Computed values

| Crystal | Symmetry | Method | Remark | E_form [eV/atom] | experiment |
|---|---|---|---|---|---|
| monoclinic Ba3Ga2GeSi | C2/c | PBEsol | - | -0.5 | - |
| monoclinic CdHgZn2Te3Se | Pm | PBEsol | - | -0.4 | - |
| Cs2SrZn2Se4 | C2/m | PBEsol | - | -1.2 | - |
| Sc2Pd2Ge | C2/c | PET-OMat-S (machine-learned potential) | - | -0.9 | - |
| trigonal InSb5Te9 | P3m1 | LDA | doubtful: it includes the strain energy of another functional's geometry | -0.1 | - |
| hexagonal HfRh6SiP3 | P-6 | PET-MAD-S 1.6 (machine-learned potential) | - | -0.9 | - |
| monoclinic ordered WS1.5Te0.5 | C2/m | PET-MAD-S 1.6+D3(BJ) (machine-learned potential) | - | -0.8 | - |
| monoclinic MoInO4 | P21/c | r2SCAN | doubtful: it includes the strain energy of another functional's geometry | -1.9 | - |
| trigonal Nb2VS6 | P-31m | HSE06+D3(BJ) | doubtful: it includes the strain energy of another functional's geometry | -1.2 | - |
| hexagonal Ba2Mg6Sn3 | P-62m | PBEsol | - | -0.4 | - |
| β-tridymite SiO2 | - | PBEsol | - | -2.9 | SiO2 (alpha, P3121): formation enthalpy -910.94 kJ/mol (298 K) |
| tetragonal NiAgAl2 | P4/mmm | TM | doubtful: it includes the strain energy of another functional's geometry | -0.3 | - |
| monoclinic Mo3S5Te | Cm | r²SCAN+SOC | doubtful: it includes the strain energy of another functional's geometry | -0.9 | - |
| tetragonal TiMo2Ga2 | P4/mbm | r2SCAN | - | -0.3 | - |
| monoclinic Mo2MnV2Co | C2/m | PET-OMat-S (machine-learned potential) | - | -0.1 | - |
| monoclinic KFeCl4 | P21/c | LDA | doubtful: it includes the strain energy of another functional's geometry | -1.4 | - |